First-principles data

r²SCAN+rVV10 on rescaled r²SCAN geometries gives He trapped at a vacancy of Au in AuAl2 (space group Fm-3m) (He next to 8 Al and 5 Au, including the vacancy's formation, He taken from He gas, removed Au referred to the pure element) (remark: not checked against measurements; a site further from the vacancy may bind it more) a solution energy (without zero-point energy) of 4.20 eV and a solution energy (with zero-point energy from r2SCAN) of 4.29 eV.
r²SCAN+rVV10 gives the band of the Si-H stretch of SiH bonded to three Ru (one mode per cell) at the reacting site after the step SiH3* → SiH2* + H* (earlier: SiH4 dissociates at its bond to H) on clean Ru(0001) (simulation cell of 1.0 nm²) (remark: such values missed their lab check in r2SCAN+rVV10; other bonds also changed, which the equation doesn't show; the product may have lower forms) a harmonic wavenumber of 2161 cm-1, an anharmonic wavenumber (Morse estimate) of 2080 cm-1 and a harmonic wavenumber with D in place of H of 1557 cm-1.
r²SCAN+rVV10 gives a Si atom (bonded to H and 3 N) of intact adsorbed SiH(NMe2)3 on bare, unpassivated (110) GaAs (surface coverage 0.74 nm⁻²) a bond length Si-H of 1.49 Å, a shortest bond length Si-N of 1.70 Å, a longest bond length Si-N of 1.85 Å and a height above the adsorbate-free surface's top heavy atom of 3.1 Å.
HSE06-D3(BJ)//r²SCAN+rVV10 gives the reaction O-W(NtBu)2(NMe2)* + O3 → O-W(NtBu)2(NMeCH2-OOOH)* (oxidant's insertion; following O-H* + W(NtBu)2(NMe2)2 → O-W(NtBu)2(NMe2)* + HNMe2; the grafted W is bonded to one O of the surface) on α-cristobalite SiO2(101) with 4.9 single Si-OH groups per nm² (surface supercell of 1.63 nm²) (remark: not checked against measurements; a higher saddle may lie on the way; a lower path may exist; one determinant describes ozone poorly) a transition-state energy (relative to the separated reactants) of 0.01 eV and a reverse barrier of 2.08 eV.
G0W0@ωB97X-D3(BJ)//ωB97X-D3(BJ) gives gaseous IrCp(C2H4) (name: (cyclopentadienyl)(ethylene)iridium) (remark: not checked against measurements) a binding energy of occupied level 1 (counted from the highest, with levels of like energy grouped) of 7.0 eV, a binding energy of occupied level 2 (counted from the highest, with levels of like energy grouped) of 7.7 eV, a binding energy of occupied level 3 (counted from the highest, with levels of like energy grouped) of 8.4 eV, a binding energy of occupied level 4 (counted from the highest, with levels of like energy grouped) of 8.6 eV, a binding energy of occupied level 5 (counted from the highest, with levels of like energy grouped) of 9.8 eV and a binding energy of occupied level 6 (counted from the highest, with levels of like energy grouped) of 10.6 eV.
DD-RSH-CAM gives the Cu_Ge defect in alpha-quartz germanium dioxide (remark: less sure for a partly filled d or f shell; the host's gap may be too wide; this method missed its lab check) a transition level above valence band (0/-1) of 4.15 eV, a transition level below conduction band (0/-1) of 4.23 eV, a transition level above valence band (-1/-2) of 5.34 eV and a transition level below conduction band (-1/-2) of 3.03 eV.
HSE06 on r²SCAN geometries gives an O atom (bonded to 3 In; 2.77 Å from the defect) at an O vacancy with one H 4.3 Å away (charge -1; as H on metal; the missing O was bonded to 2 In and 1 Ga; the metals nearest to the vacant site are In at 1.8 Å, In at 2.0 Å, In at 2.2 Å, In at 2.3 Å and In at 3.8 Å) in amorphous In-Ga mixed oxide with a molar In-to-Ga ratio of 2:1 (remark: such values missed their lab check; a learned potential made the glass; it may ionize in a larger cell; metals trap two of the electrons, and in HSE06 such forms are almost never as stable as charge +1) a quadrupole coupling C_Q of ¹⁷O of 5.37 MHz.
r²SCAN ΔSCF on r²SCAN+rVV10 geometries gives a C atom (bonded to H and 2 C; C-C 1.39 Å) of intact adsorbed pyridine on bare, unpassivated (10-10) GaN (surface coverage 1.01 nm⁻²) (remark: not checked against measurements; less sure, as electrons probably drifted into a level that the hole pulls down) a core-level C 1s binding-energy shift (relative to C bonded to H and 2 C in gaseous pyridine, 1.39 and 1.39 Å from its heavy neighbours) of 0.26 eV and a final-state (screening) part of the C 1s shift (relative to C bonded to H and 2 C in gaseous pyridine, 1.39 and 1.39 Å from its heavy neighbours) of -1.47 eV.
HSE06-D3(BJ)//r²SCAN+rVV10 predicts that the reaction In (second layer) + Si (top layer) → In (top layer) + Si (second layer) (direct exchange between the top two layers; the two bonded atoms swap places directly, with no adatom or vacancy to help) on adsorbate-free Si(001)-(2×1) strained biaxially by +3.0% in the surface plane (surface supercell of 2.51 nm²) (remark: not checked against measurements; a bare dimer is flat rather than buckled in some state; its electronic state is in doubt; on this stretched face a flat dimer may be lower) has an activation barrier (largest rise from a minimum to a saddle) of 1.37 eV and a reverse barrier (largest rise from a minimum to a saddle) of 2.05 eV.
HISS gives the complex formed by a vanadium-on-silicon substitution and a scandium-on-silicon substitution in 4H-silicon carbide (space group No. 186) (Si(k) and Si(k) sites, total magnetization 0 μ_B (q = 0) and 1 μ_B (q = -1), metastable structure at q = 0) a mass-weighted displacement ΔQ between the charge states (0/-1) of 0.63 amu^½ Å and a largest displacement of an atom between the charge states (0/-1) of 0.08 Å.
RPBE//rev-vdW-DF2 predicts that dissociation of adsorbed cyclo[CCHCH(O)CHCH] into cyclo[CCCHCH(O)CH]* and H* on Rh(100) has an activation barrier from the adsorbed reactant of 0.64 eV.
ωB97M-V//PBE0-D3(BJ) gives the gas-phase reaction ReMe(CO)5 → ReMe(CO)4 + CO (remark: not checked against measurements) a Gibbs energy of reaction at 700 K and 1 bar of 38 kJ/mol.
r²SCAN+rVV10 predicts that hexafluoroacetylacetone (enol) adsorbed on fluorinated bixbyite Y2O3(111), with 3.1 bridging F per nm² (coverage 0.52 per nm², intact) (remark: not checked against measurements; at best metastable, as a reacted form is lower in r2SCAN+rVV10) has an adsorption energy (negative if bound) of -2.64 eV.
LAK on r²SCAN geometries gives a Zn atom (bonded to 4 O; to 5 O without the defect; 3.80 Å from the defect) at an O vacancy holding one H (charge -1; as H on metal; the missing O was bonded to 1 In, 2 Ga and 1 Zn; nearest metals Ga at 1.8 Å, Ga at 2.2 Å, In at 2.5 Å, Ga at 3.0 Å and Zn at 3.2 Å) in non-crystalline In–Ga–Zn oxide with [In]:[Ga]:[Zn] = 3:2:1 (remark: such values missed their lab check; a learned potential made the glass; it may ionize in a larger cell; metals trap two of the electrons, and in HSE06 such forms are almost never as stable as charge +1; includes a lasting rearrangement of the glass; the sign means little, as η is near 1) a quadrupole coupling C_Q of ⁶⁷Zn of 22.3 MHz.
r2SCAN predicts that the I_i defect in TiAlN2 (titanium aluminum nitride) (space group No. 141) (other low-lying configuration, I substitutes for a kicked-out N, surrounded by 3 Al, 3 Ti, 11 N, distorted N sublattice, 0.10 Å off nearest ideal N site) (remark: rough, from a coarse k-mesh) has a relaxation volume of 34.6 Å³.
r²SCAN on HSE06 geometries gives Nb on Hf's site next to Zr on Hf's site in monoclinic HfO2 (space group P21/c) (charge -1, spin 1, about C1 symmetry, nucleus: O with 3 Hf at 2.12 to 2.23 Å and 1 Nb at 2.22 Å, 2.22 Å from the atom with the most spin) a quadrupole coupling eQVzz/h of ¹⁷O of -0.93 MHz and a net spin on the atom (in its Voronoi cell) of 0.059 electrons.